DFT results

clean copper (111) surface, reaction [C6H6N]* + SiH3(NSi2H6) → NSi2H6* + [C6H6N]SiH3 at a full inhibitor layer of aniline (bound by aniline → C6H6N* + ½ H2; 5.4 per nm²), supercell area 1.48 nm², p_gas = 10 Pa by transition-state theory on rev-vdW-DF2//r²SCAN+rVV10 (remark: not checked against measurements; a surface atom is drawn up, over an unknown barrier; an inhibitor lifts off the surface, over an unknown barrier; from a constrained structure, not a true saddle; the final products' energy is unknown; with estimated vibrations) -> log10(net TOF / s⁻¹) at 150 °C, without competing reactions -27.0, log10(net TOF / s⁻¹) at 250 °C, without competing reactions -22.2, log10(net TOF / s⁻¹) at 350 °C, without competing reactions -19.0